Calculated properties

According to HSE06 hybrid DFT, CoFe<sub>4</sub>Mn<sub>2</sub>NiPd<sub>4</sub> (Pmm2) (remark: doubtful: it includes the strain energy of another functional's geometry) has a mixing energy relative to Mn<sub>2</sub>Fe<sub>4</sub>CoNi<sub>5</sub> and Mn<sub>2</sub>Fe<sub>4</sub>CoPd<sub>5</sub> in the Pmm2 structure of -9.166 meV per atom.